NNb (No. 187), vacancy-assisted bismuth migration, on N's site, paired with a vacancy of N by RPBE on r2SCAN geometries (remark: the same calculation in r2SCAN missed its lab check; an upper bound) -> activation energy of diffusion at a fixed vacancy concentration 3.19 eV
amorphous 5:1:6 indium-gallium-zinc oxide, In atom (bonded to 4 O; to 5 O without the defect; 2.32 Å from the defect) at an O vacancy with one H 2.7 Å away (charge -1; as H on metal; the missing O was bonded to 1 In, 1 Ga and 1 Zn; the metals nearest to the vacant site are Ga at 1.6 Å, Zn at 1.7 Å, In at 2.3 Å, Zn at 3.2 Å and Zn at 3.7 Å) by DFT-r2SCAN (remark: not checked against measurements; a learned potential made the glass; it may ionize in a larger cell; metals trap two of the electrons, and in HSE06 such forms are almost never as stable as charge +1; without the cell's charged background, about 0.2 eV higher per unit of positive charge; with the core hole its sign may differ) -> initial-state ΔBE(In 1s) vs. the In mean in the defect-free film 0.01 eV, initial-state ΔBE(In 1s) vs. the same atom without the defect 0.27 eV
a regular Si-Si bond near the interface of SiO2 on Si0.5Ge0.5(001) strained to Si, 1.5 Å into the Si0.5Ge0.5 from interface 1, at a site bonded to 1 Ge + 1 O + 2 Si by DFT-HSE06 (remark: one site in one model; one charge is only metastable; this method missed its lab check; includes rebonding) -> vertical charge transition level above the Si0.5Ge0.5 VBM (charge -1 → 0) 0.70 eV, E_relax after vertical transition (-1 → 0) 0.17 eV, configuration-coordinate difference ΔQ between the 0 and -1 charge states 13.4 amu^½ Å
free-standing ZrO2 slab (parent phase: polar orthorhombic Pca21, orientation: (010), cation layers: 2), polar axis c, with 2 H2O taken up on each face per 27 Å² cell by LDA on r2SCAN+rVV10 geometries (remark: the same calculation in r2SCAN+rVV10 missed its lab check; the bare film is only metastable) -> reaction energy per H2O taken up by the bare film (negative if exothermic) -1.850 eV
quartz-type GeO2, oxygen vacancy complexed with germanium-site aluminum (V_O–Al_Ge), charge 0, spin 1/2, about C1 symmetry, nucleus: Ge with 3 O at 1.76 to 1.78 Å, with the most spin by r2SCAN on HSE06 geometries -> germanium-73 quadrupole coupling constant (QCC) -9.35 MHz, Voronoi atomic spin population ρ 0.601 electrons
OH-terminated amorphous SiO2 (4.1 OH nm⁻²), band of the O-H stretch of hydrogen-bonded OH bonded to Si (the 3rd highest in wavenumber of 3 such; one mode per cell) at the reacting site after the step O-H* + SiMe3(OEt) → O-SiMe2(OEt)* + CH4, 1.5 nm² cell by r2SCAN+rVV10 (remark: one small patch, and a learned potential made the glass; the product may have lower forms) -> average interatomic distance in the bonds that stretch 0.989 Å, Cartesian force constant of the bonded pair projected onto the bond axis 36.8 eV/Å², H···O hydrogen-bond length 1.69 Å
O-vacancy defect in an a-In-Ti-O film composition of In:Ti = 5:1 (atomic), mean over sites by DFT-r2SCAN (remark: a learned potential made the glass; not checked against measurements) -> lowest single-hop vacancy migration barrier, charge +2 0.55 eV
O_3≡Si• defect near the SiO2/Si(001) interface (model 3), 3.6 Å into the amorphous SiO2 from interface 2, total charge 0, reaction: Si• + H2S → Si-SH + H by RPBE (remark: one path at one site in one model; not checked against measurements) -> ΔEIS vs. DB⁰ + H2S(g) 0.37 eV, FS energy referenced to the separated reactants, neutral dangling bond and gas-phase H2S 0.63 eV
Si(100)-(2×1) surface made up of H–Si–Si–NH2 dimers with all NH2 groups on one side of the row, band of the bend of SiH bonded to three Si (2 modes per cell) at the reacting site before the step N-H* + SiMe3(NMe2) → N-SiMe3* + HNMe2, 1.2 nm² cell by rev-vdW-DF2 (remark: not checked against measurements) -> out-of-plane IR intensity per cell 0.4 km/mol
magnesium and tungsten co-doped zinc blende GaN, 37.5 at.% Mg and 12.5 at.% W on the cation sublattice, stress-free, one quasi-random Ga24Mg18W6N48 cell by DFT (LDA) (remark: the same calculation in HSE06 missed its lab check) -> calculated bandgap energy (counting any defect levels) 0.7 eV
AlN, aluminum-site lithium complexed with aluminum-site hafnium (Li_Al–Hf_Al), charge 0, spin 1/2, about C1 symmetry, nucleus: Li with 4 N at 1.92 to 2.26 Å, part of the defect, 2.26 Å from the atom with the most spin by PBEsol on HSE06 geometries -> contact hyperfine coupling to the lithium-7 nucleus -5.86 MHz, axial component b of the ⁷Li hyperfine tensor (A∥ = A_iso + 2b) 2.67 MHz, e²qQ/h for ⁷Li -0.26 MHz, Voronoi atomic spin population ρ 0.029 electrons
C11b WSi2 with Ta substituted on W sites at the (103)[010] symmetric tilt grain boundary, one solute atom per 1.00 nm² by DFT-PBEsol (remark: not checked against measurements) -> minimum segregation energy over all sites, relative to a substitutional site in bulk WSi2 (negative if bound) -0.09 eV
am-Ga2O3, O vacancy (charge +1; the missing O was bonded to 3 Ga; nearest metals Ga at 1.9 Å, Ga at 2.4 Å, Ga at 3.0 Å, Ga at 3.2 Å and Ga at 3.7 Å) by DFT-HSE06 (remark: not checked against measurements; a learned potential made the glass) -> energy above the average of the two neighbouring charge states (positive values indicate a form that is never stable) 1.08 eV
Cl-segregated W(001)/TiN(001) coincidence interface, one solute atom per 0.80 nm², matched at 8:9 surface cells, rotated by 45°, TiN strained by -0.2% and -0.2% by DFT-r2SCAN (remark: not checked against measurements; an idealized interface, with no sites tried inside the TiN) -> impurity segregation energy from substitutional solution in bulk tungsten, energetically most favourable site (negative if bound) -4.16 eV
monoclinic (P21/c) Hf0.25Zr0.75O2 with Sr on 3.12% of the cation sites and compensating vacancies on 1.56% of the O sites, stress-free, one quasi-random Zr24Hf7SrO63 cell by DFT-r2SCAN (remark: not checked against measurements) -> energy relative to the polar orthorhombic Pca2_1 phase -39.7 meV per formula unit
h-BN (No. 194), boron-site beryllium complexed with boron-site beryllium (Be_B–Be_B), at the measured lattice, charge 0, spin 1, about C1 symmetry, nucleus: Be with 3 N at 1.60 to 1.65 Å, part of the defect, 1.6 Å from the atom with the most spin by DFT-HSE06 -> integrated p spin density inside the atomic PAW sphere 0.003 electrons
single niobium adatom on suspended monolayer PtS2 (1T polytype) without defects by RPBE on r2SCAN+rVV10 geometries (remark: not checked against measurements; a trap on the path costs more to leave) -> trans-sheet penetration energy barrier measured from the as-landed position 1.83 eV
reaction Cu(CH3CH(CH2)CH3)* + H* → Cu* + CH3CH(CH3)CH3* on Al/Cu-terminated θ-CuAl2(101) by r2SCAN+rVV10//rev-vdW-DF2 (remark: this method puts whole depositions too far uphill; a bond is so stretched that an adsorbate may be little more than its pieces) -> surface reaction energy ΔE, each adsorbate in its own cell -0.19 eV
rutile SnO2 (P42/mnm), Cd on Sn's site, charge 0, spin 1, about D2h symmetry, nucleus: Sn with 6 O at 2.05 to 2.07 Å, 2.05 Å from the atom with the most spin, mean of 8 alike by PBEsol on HSE06 geometries -> Voronoi atomic spin population ρ 0.000 electrons
rock-salt PbSe (Fm-3m), interstitial Si by r2SCAN+rVV10 with HSE06 band edges (remark: a further charge may be stable; a lower state may be missing; this method missed its lab check) -> max. stable charge state q 4 e, lowest charge state that is stable 0.00 e
H_Ru in Ru(10-10) (site depth 3.0 Å), H sits at the side of the vacancy, whose formation is included by r2SCAN+rVV10 on rescaled rev-vdW-DF2 geometries (remark: the same calculation in rev-vdW-DF2 missed its lab check on pure metals) -> replacement energy of Ru by H, with ½ H2(g) as the H source and solid Ru as the Ru reservoir 2.54 eV, segregation energy ΔE_seg referenced to a like site 4.6 Å beneath the surface (negative values favour this site) -0.02 eV
amorphous In-Ga-Zn oxide (In:Ga:Zn = 3:2:1), Ga atom (neighbours O at 1.85, 1.88 and 1.89 Å; H at 1.64 Å; nearest metal Zn at 3.03 Å; 1.64 Å from the defect) at an O vacancy holding one H (charge +1; as H on metal; the missing O was bonded to 1 Ga and 3 Zn; nearest metals Ga at 1.8 Å, Zn at 2.1 Å, Zn at 2.4 Å, Zn at 2.5 Å and In at 3.2 Å) by DFT-r2SCAN (remark: such values missed their lab check; a learned potential made the glass) -> C_Q(⁷¹Ga) -15.9 MHz, quadrupole asymmetry parameter η 0.38
WF6 on GaN(10-10) with each top-layer Ga capped by one F and each top-layer N by one H, coverage 1.01 per nm², intact by r2SCAN+rVV10 -> Bader charge on the adsorbate (net, positive for electron loss) -0.01 e, vacuum level shift upon adsorption -0.34 eV
amorphous Nb2O5, reaction Nb-O + H2 → Nb-H + H-O of one molecule with one Nb-O bond, at the bond with the lowest transition state found by r2SCAN on r2SCAN+rVV10 geometries (remark: barely checked against measurements; a learned potential made the glass; probably about 0.2 eV too low, to judge by coupled cluster on molecules; the search is unsure in glasses with a metal; reducing the cations instead may be far more favourable; the attacked bond doesn't fully break) -> Ea (from the molecule's lowest state next to the bond) 0.68 eV